Simulation summary

We ran BEEF-vdW on tellurium substituting for selenium (site 1 of 3) in SbSc$_{6}$Se$_{5}$ in C2/m, No. 12 (1 in 20) and found that its density of states within about 0.4 eV of the Fermi level is 0.635 states/eV per atom.
We ran PBEsol on a neutral S vacancy in Zr2CS MAX phase in P63/mmc (32-atom cell) (remark: doubtful: the average over energy may be far from the value at the Fermi level itself, and can even change the other way) and found that its density of states within about 0.4 eV of the Fermi level is 0.271 states/eV per atom.
When Ga5AlSn in P4/mmm is calculated with LDA, the density of states within about 0.4 eV of the Fermi level is 0.402 states/eV per atom.
We ran LDA on a neutral Sn-on-Ni antisite (site 1 of 3) in Sr2Ni4SnSb3 in P-4m2 (30-atom cell) and found that its density of states within about 0.4 eV of the Fermi level is 0.523 states/eV per atom.
When a neutral Pt-on-Ru antisite (next to 6 Pt and 6 Ru) in Ru5Pt3 in Cmm2 (32-atom cell) is calculated with HSE06, the density of states within about 0.4 eV of the Fermi level is 0.949 states/eV per atom.
We ran r2SCAN+D3(BJ)-ATM on the neutral platinum vacancy (next to 6 Al, 2 Pt, 2 Ta and 2 Ti) in Al$_{4}$Pt$_{2}$TaTi in Pmm2, No. 25 (32-atom cell) and found that its density of states within about 0.4 eV of the Fermi level is 0.608 states/eV per atom.
When Si substituting for Pd in kotulskite (PdTe) in P63/mmc (1 in 16) is calculated with HSE06, the density of states within about 0.4 eV of the Fermi level is 0.445 states/eV per atom.
When copper germanium telluride in Imm2, No. 44 is calculated with r2SCAN-L, the density of states within about 0.4 eV of the Fermi level is 0.229 states/eV per atom.
We ran HSE03 on Fe$_{2}$NbP$_{2}$Zr in Pmn2$_{1}$, No. 31 and found that its density of states within about 0.4 eV of the Fermi level is 0.453 states/eV per atom.
We ran r2SCAN+SOC on rhenium substituting for molybdenum in moly disilicide in Pnma, No. 62 (25% Re) and found that its density of states within about 0.4 eV of the Fermi level is 0.186 states/eV per atom.
We ran PBEsol on hafnium substituting for tungsten (site 2 of 3) in MoNbW$_{6}$ in Cmmm, No. 65 (1 in 24) and found that its density of states within about 0.4 eV of the Fermi level is 0.437 states/eV per atom.
When TiNbRh6In4 in I4/mmm is calculated with HSE06, the density of states within about 0.4 eV of the Fermi level is 0.390 states/eV per atom, the shear modulus (Hill average) is 64.61 GPa, the Young's modulus (Hill average) is 172.8 GPa, the highest zone-centre vibration of the computed cell is 278.2 cm⁻¹, the energy of mixing from TiRh3In2 and NbRh3In2 in the P4/mmm structure is 10.02 meV/atom and the Poisson's ratio (Hill average) is 0.337.
When a neutral Te-on-Pd antisite (site 4 of 4) in Pd9Ni2Te in P4/mmm (24-atom cell) is calculated with mBEEF (remark: doubtful: the cells may be in different spin or electronic states, so their differences needn't come from the stated change), the density of states within about 0.4 eV of the Fermi level is 0.780 states/eV per atom, the spin polarisation near the Fermi level is -27.41 %, the net spin moment of the cell is 6.559 μB and the largest spin moment on one atom is 1.251 μB.
We ran rSCAN on AlAu$_{5}$Mg in P4/mmm, No. 123 and found that its density of states within about 0.4 eV of the Fermi level is 0.270 states/eV per atom.
We ran vdW-DF3-opt2 on bismuth substituting for indium in antiperovskite InLa$_{3}$O in Pm$\bar{3}$m, No. 221 (1 in 8) (remark: doubtful) and found that its density of states within about 0.4 eV of the Fermi level is 0.774 states/eV per atom.
When iridium substituting for platinum (4-fold site) in AlCa$_{2}$Pt$_{3}$Si$_{4}$ in C222, No. 21 (1 in 9) is calculated with HSE03, the density of states within about 0.4 eV of the Fermi level is 0.327 states/eV per atom.
When Lu4PdAuCu2 in Pm is calculated with rMS-RPBEl, the density of states within about 0.4 eV of the Fermi level is 0.642 states/eV per atom.
We ran r2SCAN+SOC on CHf$_{5}$N$_{7}$Nb$_{3}$ in Pm, No. 6 and found that its density of states within about 0.4 eV of the Fermi level is 0.367 states/eV per atom.
We ran TM on La2Ir3PdAl4 in P-4m2 and found that its density of states within about 0.4 eV of the Fermi level is 0.646 states/eV per atom.
We ran PBEsol on Ir4Rh2Co2Al7Ga in C2/m (close pair) (remark: doubtful) and found that its density of states within about 0.4 eV of the Fermi level is 0.387 states/eV per atom.
We ran v2-sregTM on a neutral Al-on-Pt antisite (next to 6 Al and 2 Cu) in Pt2CuAl3 in P-4m2 (24-atom cell) and found that its density of states within about 0.4 eV of the Fermi level is 0.401 states/eV per atom.
When B substituting for C in Ti4AuZnC2 in P-6m2 (1 in 8) is calculated with r2SCAN, the density of states within about 0.4 eV of the Fermi level is 0.659 states/eV per atom.
When As$_{2}$LaMg$_{2}$ in P$\bar{3}$m1, No. 164 is calculated with HSE06, the density of states within about 0.4 eV of the Fermi level is 0.280 states/eV per atom.
We ran PBEsol on C$_{4}$HfV$_{3}$ in R$\bar{3}$m, No. 166 and found that its density of states within about 0.4 eV of the Fermi level is 0.459 states/eV per atom.
We ran HSE06 on Hf$_{3}$Si$_{2}$ in P4/mbm, No. 127 and found that its density of states within about 0.4 eV of the Fermi level is 0.507 states/eV per atom.
We ran BLYP on a neutral B interstitial in Ba3Ti2InO9 in P-3m1 (30-atom cell) and found that its density of states within about 0.4 eV of the Fermi level is 0.085 states/eV per atom.
We ran HSE06 on SrY2Sn9 in P4/mmm and found that its density of states within about 0.4 eV of the Fermi level is 0.413 states/eV per atom.
We ran HSE06 on C$_{3}$TiZr$_{2}$ in I4/mmm, No. 139 and found that its density of states within about 0.4 eV of the Fermi level is 0.103 states/eV per atom.
We ran PBEsol on Si4C in Imm2 and found that its density of states within about 0.4 eV of the Fermi level is 0.095 states/eV per atom.
When neutral gallium on the niobium site in GaNb$_{2}$Zn$_{3}$ in R$\bar{3}$m, No. 166 (24-atom cell) is calculated with rMS-RPBEl, the density of states within about 0.4 eV of the Fermi level is 0.449 states/eV per atom.
We ran rVV10 on I substituting for Te (site 3 of 4) in TaMo3S4Te4 in Pm (1 in 8) and found that its density of states within about 0.4 eV of the Fermi level is 0.270 states/eV per atom.
When the neutral oxygen vacancy (next to 1 Ru) in Ba$_{3}$LiO$_{9}$Ru$_{2}$ in P$\bar{3}$m1, No. 164 (30-atom cell) is calculated with mBEEF, the density of states within about 0.4 eV of the Fermi level is 0.647 states/eV per atom.